Q: What does r²SCAN+D3(BJ) give for a P_S center (site 1 of 2) in In8TeS2Se5 (space group P3m1) (sublattice concentration 1/6)?
A: The substitution energy is 1.9 eV.

Task: estimate the HSE12 result for the (110) surface of Mg4In3Ga (space group P4/mmm) (9.1 Å film).
Answer: theoretical band gap E_g 0.0 eV

Q: What does HSE06 give for a Cl_C center (site 1 of 2) in Hf4NbC2N3 (space group Cm) (sublattice concentration 1/6)?
A: The substitution energy is 3.6 eV.

Task: estimate the PET-OMat-S (machine-learned potential) result for a Ge_Ga center in Zr6CuGa2 (space group P31m) (sublattice concentration 1/12) (remark: doubtful: it relaxed to a cell whose proportions differ from the given one's by over 8%).
Answer: substitution energy -0.8 eV

Task: estimate the PBEsol result for ordered Sn0.125Si0.875C (space group Fmm2).
Answer: theoretical largest energy gap near the Fermi level 1.207 eV and theoretical energy gap between occupied and unoccupied states 1.207 eV

Task: estimate the PBEsol result for a neutral Mn_Pd center (10-fold site) in MnPd5Bi (space group P4/mmm) (vs. pure elements, 28 atoms/cell).
Answer: E_form 0.8 eV

Q: What does PBEsol give for a neutral Li_i center in In2Ga5AlP8 (space group P3m1) (calculated in a cell of 48 atoms)?
A: The theoretical largest energy gap near the Fermi level is 0.549 eV and the theoretical energy gap between occupied and unoccupied states is 0.000 eV.

Q: What does PET-OMat-S (machine-learned potential) give for Ta3Nb4Co6 (space group R-3m)?
A: The lowest optical phonon frequency at Γ (imaginary shown as negative) is 73.28 cm-1.